With GGA-PBEsol, we obtain for the (100) surface of Al2GaPAs2 (space group Imm2) (5.9 Å film) a specific surface energy of 0.87 J/m².
Calculations on a 2D form of Sb$_2$AsClBr$_2$ (space group Pmn2$_1$) (2 layers) with HSE06@PBE (remark: doubtful: the cells may differ in a second way, such as a distortion that only some of them made, so their differences needn't come from the stated change) yield an electron affinity χ of 4.19 eV.
With PBE0, we obtain for TlAlPAs (space group R3m) a calculated maximum gap around the Fermi energy of 0.739 eV and a calculated energy gap between occupied and unoccupied states of 0.739 eV.
With r²SCAN+rVV10, we obtain for Br substituting for Te (3-fold site) in PbSb2Te4 (space group R-3m) (1 in 16) an a-axis length of 4.397 Å, a c lattice constant of 41.90 Å, an average distance from the dopant site to its 3 nearest neighbors of 3.062 Å and an atomic volume change ΔΩ/Ω$_0$ of 0.204 %.